Simulation summary

ScWMn (Imma) was studied in r2SCAN, where its formation energy per atom equals 0.05 eV per atom.
Within r2SCAN+rVV10, monoclinic C₄H₁₄O₆P₂Sn (P2₁/c, monoclinic) is found to have a formation energy per atom of -0.76 eV per atom.